First-principles data

GeSc$_{4}$Se$_{3}$ (No. 65) by PET-OMat-S (machine-learned potential) (remark: without LO-TO splitting) → top zone-centre optical mode 252 cm^-1